crystal  functional  remark  result
F$\bar{4}$3m BN (110) covered by Fm$\bar{3}$m TiN (100)  r²SCAN+rVV10  this method failed a lab check: work of separation  work of separation W$_{sep}$ 0.628 J/m²
P42/mnm RuO2(110) on Fm-3m CoSi2(110)  r²SCAN+rVV10  -  work of separation W$_{sep}$ 2.75 J/m²; d$_{min}$ (film–substrate) 1.72 Å; contact potential difference Φ(RuO$_2$) − Φ(CoSi$_2$) 0.479 eV
interface between Ta (110) and AlF$_3$ (01$\bar{1}$2) (rhombohedral trifluoride type)  r²SCAN+rVV10  this method failed a lab check: a work of adhesion's change between two substrates  work of separation W$_{sep}$ 1.00 J/m²; work of adhesion (limited to the metal's work of cohesion) 1.00 J/m²; contact angle 130 °
Fm$\bar{3}$m LaSe (100) covered by Fm$\bar{3}$m NdS (100)  r²SCAN+rVV10  -  work of separation W$_{sep}$ 0.704 J/m²; d$_{min}$ (film–substrate) 2.97 Å; contact potential difference Φ(NdS) − Φ(LaSe) 0.0969 eV